First-principles data

Q: What does HSE06 ΔSCF on r²SCAN geometries give for an O atom (neighbours In at 2.08 Å (which has 4 O), In at 2.11 Å (5 O), In at 2.17 Å (6 O)) in am-In₂O₃ (quenched structure 7, no defects) (remark: not checked against measurements; a learned potential made the glass)?
A: The core-level O 1s binding-energy shift (relative to its element's mean in the defect-free film) is -0.27 eV.

Q: What does HSE06 ΔSCF on r²SCAN geometries give for an O atom (neighbours Zn at 2.00 Å (which has 3 O), Zn at 2.02 Å (4 O), In at 2.11 Å (4 O), In at 2.31 Å (6 O); 2.66 Å from the defect) at an O vacancy (charge 0; the missing O was bonded to 2 In and 2 Zn; nearest metals In at 1.8 Å, Zn at 1.8 Å, Zn at 2.5 Å, In at 2.7 Å and Zn at 3.1 Å) in non-crystalline In-Zn oxide of metal composition In:Zn = 1:2 (remark: not checked against measurements; a learned potential made the glass)?
A: The core-level O 1s binding-energy shift (relative to its element's mean in the defect-free film) is 0.44 eV.

Q: What does r²SCAN ΔSCF give for Li_Zn-Liᵢ in wurtzite zinc oxide (charge 0, atom: O with 2 Li at 1.95 to 1.96 Å and 3 Zn at 1.97 to 2.00 Å, 1.9 Å from the defect) (remark: such values missed their lab check)?
A: The core-level O 1s binding-energy shift (relative to the perfect crystal) is -0.15 eV, the initial-state part of the O 1s shift (relative to the perfect crystal) is -0.29 eV and the final-state (screening) part of the O 1s shift (relative to the perfect crystal) is 0.14 eV.

Task: estimate the HSE06 ΔSCF on r²SCAN geometries result for an O atom (neighbours Ga at 1.88 Å (which has 4 O), In at 2.10 Å (5 O), In at 2.14 Å (5 O); 3.61 Å from the defect) at an O vacancy holding one H (charge -1; as H on metal; the missing O was bonded to 2 In, 1 Ga and 1 Zn; nearest metals In at 1.7 Å, Ga at 2.0 Å, In at 2.4 Å, Zn at 2.7 Å and Zn at 3.4 Å) in low-density amorphous InGaZnO₄ (4.75 g/cm³) (remark: not checked against measurements; a learned potential made the glass; it may ionize in a larger cell; metals trap two of the electrons, and in HSE06 such forms are almost never as stable as charge +1; without the cell's charged background, about 0.2 eV higher per unit of positive charge).
Answer: core-level O 1s binding-energy shift (relative to its element's mean in the defect-free film) -0.35 eV

Q: What does PBEsol ΔSCF on r²SCAN+rVV10 geometries give for an O atom (in C4H12O4Ti; bonded to C and Ti; O-C 1.40 Å, O-Ti 1.77 Å) of reacted Ti(OMe)4 (turned into C4H12ClO4Ti (with Cl from the slab, on Si)) on Si(100)-(2×1), with one Cl on each dimer atom (coverage 0.85 per nm²) (remark: not checked against measurements; other products may be lower)?
A: The core-level O 1s binding-energy shift (relative to O bonded to C and Ti in gaseous Ti(OMe)4) is 0.15 eV.

Q: What does r²SCAN ΔSCF on HSE06 geometries give for an O atom (bonded to 2 Al at 1.70 to 1.72 Å with an angle of 119°; 2.4 Å from the defect's centre; 5.2 Å into the amorphous Al2O3 from the interface at the Ga face (0001) of Al0.25Ga0.75N) at interstitial H (charge -1; 3.4 Å into the amorphous Al2O3 from the interface at the Ga face (0001) of Al0.25Ga0.75N) in a stack of Al₂O₃/Al₀.₂₅Ga₀.₇₅N(0001) stack (remark: atoms' shifts narrowly missed their lab check; one small model of the interface; the glass has partly ordered)?
A: The core-level O 1s binding-energy shift (relative to the mean line inside the amorphous Al2O3 without the defect) is -1.69 eV.

Q: What does PBEsol ΔSCF on r²SCAN+rVV10 geometries give for an O atom (in C5HF6O2; bonded to C, and to Ga of the surface; O-C 1.38 Å, O-surface Ga 1.89 Å) of reacted hexafluoroacetylacetone (enol) (split into C5HF6O2 (on Ga and N) and H (on N)) on bare GaN(10-10) (coverage 1.01 per nm²) (remark: not checked against measurements; other products may be lower)?
A: The core-level O 1s binding-energy shift (relative to O bonded to C in gaseous Hhfac) is -3.03 eV.

Task: estimate the PBEsol ΔSCF on HSE06 geometries result for an O atom (bonded to 2 Si at 1.61 to 1.63 Å with an angle of 160°; 3.5 Å from the defect's centre; 2.8 Å into the amorphous SiO2 from the interface) at a Si dangling bond (backed by two O and one Si) with added SH (charge 0; 2.1 Å into the amorphous SiO2 from the interface) in a stack of SiO₂/Si(110) (remark: atoms' shifts narrowly missed their lab check; one small model of the interface).
Answer: core-level O 1s binding-energy shift (relative to the same atom without the defect) 0.16 eV, initial-state part of the O 1s shift (relative to the same atom without the defect) 0.27 eV and final-state (screening) part of the O 1s shift (relative to the same atom without the defect) -0.11 eV

Task: estimate the r²SCAN ΔSCF on r²SCAN+rVV10 geometries result for an O atom (bonded to Mo, and to La of the surface) of intact adsorbed MoO2Cl2 on hexagonal La₂O₃(0001) hydroxylated to 10.0 OH groups/nm² (coverage 0.83 × 10¹⁴ cm⁻²) (remark: not checked against measurements; one of several forms of this termination; the surface is metastable, as it has a lower form; partly dissociated, with a bond stretched by over 18%; a bond of the surface opens; a little less sure, as it converged slowly).
Answer: core-level O 1s binding-energy shift (relative to O bonded to Mo in gaseous MoO2Cl2) -4.22 eV and final-state (screening) part of the O 1s shift (relative to O bonded to Mo in gaseous MoO2Cl2) -1.52 eV

Task: estimate the r²SCAN ΔSCF on HSE06 geometries result for an O atom (bonded to 2 Si at 1.61 to 1.65 Å with an angle of 153°; 2.4 Å from the defect's centre; 0.3 Å into the amorphous Si4O5N2 from the interface) at interstitial H (charge -1; 1.0 Å into the Si from the interface) in a stack of Si4O5N2 on Si(001) (remark: atoms' shifts narrowly missed their lab check; one small model of the interface; a bond of the stack has broken).
Answer: core-level O 1s binding-energy shift (relative to the same atom without the defect) -0.42 eV

Q: What does PBEsol ΔSCF on r²SCAN geometries give for Mg_Sc-Va_O in cubic scandia (charge +1, on the Sc site with 6 O at 2.08 to 2.16 Å, atom: O with 3 Sc at 2.06 to 2.14 Å and 1 Mg at 2.11 Å, 2.1 Å from the defect) (remark: such values missed their lab check)?
A: The core-level O 1s binding-energy shift (relative to the perfect crystal) is 0.16 eV.

Q: What does HSE06 ΔSCF on r²SCAN geometries give for an O atom (neighbours Ga at 1.81 Å (which has 4 O), Ga at 1.85 Å (4 O), In at 2.31 Å (3 O); 3.57 Å from the defect) at an O vacancy holding one H (charge -1; as H on metal; the missing O was bonded to 1 In, 1 Ga and 1 Zn; nearest metals In at 1.6 Å, Zn at 1.9 Å, Ga at 2.1 Å, Ga at 3.1 Å and Ga at 3.3 Å) in amorphous In-Ga-Zn-O (In:Ga:Zn = 1:2:1) (remark: not checked against measurements; a learned potential made the glass; it may ionize in a larger cell; metals trap two of the electrons, and in HSE06 such forms are almost never as stable as charge +1; includes a lasting rearrangement of the glass; without the cell's charged background, about 0.2 eV higher per unit of positive charge)?
A: The core-level O 1s binding-energy shift (relative to its element's mean in the defect-free film) is -0.35 eV.

Task: estimate the HSE06 ΔSCF on r²SCAN geometries result for an O atom (neighbours In at 2.07 Å (which has 4 O), In at 2.16 Å (5 O), In at 2.20 Å (5 O), In at 2.30 Å (4 O); 2.46 Å from the defect) at an O vacancy holding two H (charge 0; as two H on metals; the missing O was bonded to 3 In; nearest metals In at 1.9 Å, In at 2.1 Å, In at 2.3 Å, In at 3.1 Å and Ga at 3.4 Å) in amorphous In-Ga-Zn-O (In:Ga:Zn = 2:1:1) (remark: not checked against measurements; a learned potential made the glass).
Answer: core-level O 1s binding-energy shift (relative to its element's mean in the defect-free film) 0.02 eV

Q: What does r²SCAN ΔSCF on HSE06 geometries give for an O atom (bonded to 3 Hf at 2.10 to 2.13 Å; 4.4 Å from the defect's centre; 4.4 Å into the amorphous HfO2 from the interface) at interstitial O (charge -2; 5.8 Å into the amorphous HfO2 from the interface) in a stack of HfO₂ on InGaZnO₄ (both amorphous) (remark: atoms' shifts narrowly missed their lab check; one small model of the interface; includes a wider rearrangement of the stack; atoms move off their sites)?
A: The core-level O 1s binding-energy shift (relative to the mean line inside the amorphous HfO2 without the defect) is 0.15 eV.

Task: estimate the r²SCAN ΔSCF on HSE06 geometries result for an O atom (bonded to 1 Si at 1.72 Å and 2 Hf at 2.03 to 2.17 Å; 1.9 Å from the defect's centre; 0.3 Å into the amorphous SiO2 from the SiO2/HfO2 interface nearest the channel's upper face) at an O vacancy (charge +2; 0.5 Å into the amorphous SiO2 from the SiO2/HfO2 interface nearest the channel's upper face) in a stack of HfO₂-on-SiO₂ dielectric stack on the (001) surface of silicon (remark: atoms' shifts narrowly missed their lab check; one small model of the interface; includes a wider rearrangement of the stack; the defect has rebonded away from its first site; without the defect, a final state kept from drawing electrons into an empty level; a final state kept from drawing electrons into an empty level).
Answer: core-level O 1s binding-energy shift (relative to the same atom without the defect) 1.20 eV

Task: estimate the r²SCAN ΔSCF result for an O atom (neighbours In at 2.10 Å (which has 5 O), Zn at 2.10 Å (4 O), In at 2.11 Å (6 O), In at 2.40 Å (6 O); 3.01 Å from the defect) at an O vacancy holding one H (charge +1; as H on metal; the missing O was bonded to 4 In; nearest metals In at 2.0 Å, In at 2.4 Å, In at 2.5 Å, In at 2.7 Å and Zn at 3.1 Å) in non-crystalline In-Zn oxide of metal composition In:Zn = 5:1 (remark: not checked against measurements; a learned potential made the glass; without the cell's charged background, about 0.2 eV higher per unit of positive charge).
Answer: core-level O 1s binding-energy shift (relative to its element's mean in the defect-free film) 0.23 eV